DFT results

monoclinic Pt₃TeS₂Se₃ (Cm, no. 8), two-dimensional crystal, 3 layers
functional: rVV10
cleavage energy: 0.5 J/m²

tetragonal TiCo₂Ni (P4/mmm, no. 123), neutral Ni vacancy, 32-atom cell, from the pure elements
functional: MACE-MPA-0 (machine-learned potential)
formation energy: 2.4 eV

hexagonal BaIrGa₂ (P6₃/mmc, no. 194)
functional: DFT (PBEsol)
formation energy: -0.5 eV per atom

hexagonal Ti₂NSb (P6₃/mmc, no. 194)
functional: PET-OMAD-S (machine-learned potential)
formation energy: -1.2 eV per atom

Ti4GaAlN2 (P-6m2), neutral Al-on-Ti antisite (site 2 of 2), 32-atom cell
functional: hybrid DFT (HSE06)
density of states within about 0.4 eV of the Fermi level: 0.307 states/eV per atom

tetragonal Pd₄NiIn₅ (P4/mmm, no. 123), (110)-oriented surface, 9.1 Å film
functional: v2-sregTM
density of states within about 0.2 eV of the Fermi level: 0.408 states/eV per atom

cubic Cr₂Pt₆B (Fm3̄m, no. 225), (111)-oriented surface, 18.4 Å film
functional: MS-PBEl
remark: doubtful: it includes the strain energy of another functional's geometry
surface energy: 1.7 J/m²

CaZnSb2 (C2/m), Ga substituting for Zn, 1 in 8
functional: hybrid DFT (HSE06)
calculated gap between filled and empty levels: 0.000 eV

trigonal Cs₂La₂SnPbF₁₂ (P3, no. 143)
functional: DFT (PBEsol)
remark: doubtful
hole mass (harmonic mean over directions): 5.420 m_e

rhombohedral Nb₄VSn₂ (R3̄m, no. 166), (101̄1)-oriented surface, 8.0 Å film
functional: DFT-LDA
density of states within about 0.2 eV of the Fermi level: 1.055 states/eV per atom
spin polarisation near the Fermi level: -0.32 %
largest spin moment on one atom: 0.531 μB

rhombohedral Bi₂Se₃ (R3̄c, no. 167), (0001)-oriented surface, 9.7 Å film
functional: hybrid DFT (HSE06)
ionization energy: 5.1 eV

rhombohedral InGa₃P₃As (R3m, no. 160), Se dopant on an As site, 1 in 4
functional: hybrid DFT (HSE06)
remark: doubtful: it includes the strain energy of another functional's geometry
substitution energy: 0.4 eV